Calculated properties

According to SevenNet-0+D3(BJ) (machine-learned potential), magnesium metagermanate (P2₁/m) ((001) in-plane biaxial strain of +2.4%) has a strain energy Es of 9.611 meV atom⁻¹ and a mean in-plane normal stress in the tension-positive convention of 5.282 GPa.
At the PET-OMat-S (machine-learned potential) level, MgTl₂SiTe₄ (I4̄2m) (+1.5% uniaxial strain parallel to [100]) shows a strain energy Es of 0.494 meV atom⁻¹ and a uniaxial stress (+ tensile, − compressive) of 0.312 GPa.
At the PBEsol level, Hg₄Zn₂S₃Se₃ (P3m1) ((0001) in-plane biaxial strain of -2.25%) shows a strain energy Es of 7.125 meV atom⁻¹ and a mean in-plane normal stress in the tension-positive convention of -2.057 GPa.
At the PET-OMat-S+D3(BJ) (machine-learned potential) level, skippenite (Bi₂Se₂Te) (under biaxial strain of +1.5% in the (0001) plane, other dimensions fixed) shows a strain energy Es of 3.755 meV atom⁻¹ and a mean in-plane normal stress in the tension-positive convention of 1.272 GPa.